Simulation summary

r²SCAN+rVV10 run on Mo_3 cluster on α-cristobalite SiO2(101) (2.4 OSiMe3/nm², 2.4 OH/nm²), most stable isomer lying flat on the surface (remark: may include a change of the surface itself; an atom lies within the surface; the flat form isn't level) finished: shortest Mo-Mo bond length in the cluster = 2.10 Å, nearest-neighbour distance to surface H = 2.09 Å, Bader net charge on the supported cluster (positive = electron-deficient) = 0.27 e, net spin magnetisation of the cluster by Hirshfeld partitioning = 1.8 Bohr magnetons, E_adh (vs. isolated cluster at its as-adsorbed geometry, positive if bound) = 1.08 eV
r²SCAN+rVV10 run on Mo_3 cluster supported on a MoSe2 monolayer, most stable isomer lying flat on the surface (remark: the flat form isn't level) finished: shortest Mo-Mo bond length in the cluster = 2.07 Å, nearest-neighbour distance to surface Se = 2.44 Å, Bader net charge on the supported cluster (positive = electron-deficient) = 1.04 e, net spin magnetisation of the cluster by Hirshfeld partitioning = 1.2 Bohr magnetons, E_adh (vs. isolated cluster at its as-adsorbed geometry, positive if bound) = 3.00 eV
r²SCAN+rVV10 run on Mo_2 cluster supported on a WSe2 monolayer, most stable isomer lying flat on the surface finished: shortest Mo-Mo bond length in the cluster = 2.02 Å, nearest-neighbour distance to surface Se = 2.77 Å, Bader net charge on the supported cluster (positive = electron-deficient) = 0.41 e, net spin magnetisation of the cluster by Hirshfeld partitioning = 0.2 Bohr magnetons, E_adh (vs. isolated cluster at its as-adsorbed geometry, positive if bound) = 1.09 eV
r²SCAN+rVV10 run on a 3-atom Mo cluster on TiN(111), with a full layer of O in the places of the next N, and H on one O in three, lowest heaped or upright form (remark: an idealized termination) finished: shortest Mo-Mo bond length in the cluster = 2.18 Å, nearest-neighbour distance to surface O = 2.06 Å, Bader net charge on the supported cluster (positive = electron-deficient) = 0.86 e, net spin magnetisation of the cluster by Hirshfeld partitioning = 1.0 Bohr magnetons, E_adh (vs. isolated cluster at its as-adsorbed geometry, positive if bound) = 3.39 eV
r²SCAN+rVV10 run on 3-atom molybdenum cluster supported on monolayer SnS2 in the 1T phase, most stable isomer lying flat on the surface (remark: the flat form isn't level) finished: shortest Mo-Mo bond length in the cluster = 2.09 Å, nearest-neighbour distance to surface S = 2.31 Å, Bader net charge on the supported cluster (positive = electron-deficient) = 1.77 e, net spin magnetisation of the cluster by Hirshfeld partitioning = 0.1 Bohr magnetons, E_adh (vs. isolated cluster at its as-adsorbed geometry, positive if bound) = 6.48 eV
RPBE run on Mo cluster with 2 atoms on Co(0001), most stable isomer lying flat on the surface finished: shortest Mo-Mo bond length in the cluster = 2.10 Å, nearest-neighbour distance to surface Co = 2.44 Å, Bader net charge on the supported cluster (positive = electron-deficient) = 0.42 e, net spin magnetisation of the cluster by Hirshfeld partitioning = 0.1 Bohr magnetons, E_adh (vs. isolated cluster at its as-adsorbed geometry, positive if bound) = 4.39 eV
r²SCAN+rVV10 run on molybdenum cluster (n = 5) on a bare TaC(100) substrate, most stable isomer lying flat on the surface finished: shortest Mo-Mo bond length in the cluster = 2.37 Å, nearest-neighbour distance to surface C = 1.97 Å, Bader net charge on the supported cluster (positive = electron-deficient) = 0.64 e, net spin magnetisation of the cluster by Hirshfeld partitioning = 1.6 Bohr magnetons, E_adh (vs. isolated cluster at its as-adsorbed geometry, positive if bound) = 14.26 eV
r²SCAN+rVV10 run on Mo_4 on Ru(0001)-(2×2)-O (0.25 ML, hcp sites), most stable 3D or vertical isomer (remark: the slab's magnetism may be an artefact) finished: shortest Mo-Mo bond length in the cluster = 2.31 Å, nearest-neighbour distance to surface O = 2.02 Å, Bader net charge on the supported cluster (positive = electron-deficient) = 1.74 e, net spin magnetisation of the cluster by Hirshfeld partitioning = 0.0 Bohr magnetons, E_adh (vs. isolated cluster at its as-adsorbed geometry, positive if bound) = 10.47 eV
r²SCAN+rVV10 run on molybdenum cluster (n = 2) on a bare ZrN(100) substrate, most stable isomer lying flat on the surface finished: shortest Mo-Mo bond length in the cluster = 2.15 Å, nearest-neighbour distance to surface N = 2.10 Å, Bader net charge on the supported cluster (positive = electron-deficient) = -0.46 e, net spin magnetisation of the cluster by Hirshfeld partitioning = 1.0 Bohr magnetons, E_adh (vs. isolated cluster at its as-adsorbed geometry, positive if bound) = 4.54 eV